Computed values

formula & space group & method & result \\
\hline
MoCr8 & I4/mmm & DFT-r2SCAN & EFG tensor eigenvalue V_zz for Mo -3.44 ×10²¹ V/m²; Mo-site field-gradient asymmetry parameter 0.00; modulus of the molybdenum nuclear quadrupole coupling e²Qq/h 1.83 MHz; highest nuclear quadrupole resonance frequency of molybdenum 0.548 MHz \\
La2YMgFe & P4/mmm & DFT-r2SCAN & shear modulus 18.4 GPa; Young modulus 47.9 GPa; Poisson's ratio ν 0.30; ρ 5.01 g/cc; modulus of hydrostatic compression 40.7 GPa; universal anisotropy 0.22 \\
K3Y3SnS8 & R-3m & r2SCAN+rVV10 shifted to the HSE06 gap & long-wavelength refractive index 2.20; electronic part of the relative permittivity (ε_el) 4.83; refractive index at 589 nm 2.32; birefringence Δn at long wavelengths 0.156; 589 nm birefringence 0.154; energy at which direct absorption first reaches 1 per micrometre 1.84 eV \\
SbBO3 & Cc & r2SCAN+rVV10 & E_form -1.94 eV atom⁻¹ \\